Formula	Symmetry	Functional	Volume per atom [Å^3/atom]
ordered Zr1.25Ti0.75CdAu	Pm	r2SCAN	19.8
ZnNbTi2	I4/mmm	PBEsol	15.9